Simulation summary

Within G0W0 from r²SCAN (with r²SCAN's spin-orbit coupling added), K2HfO3 (P63/mcm, no. 193) is found to have a calculated direct bandgap Eg,dir (G0W0 with SOC) of 6.50 eV and a calculated minimum direct gap minus fundamental gap from G0W0 with spin-orbit coupling of 0.00 eV.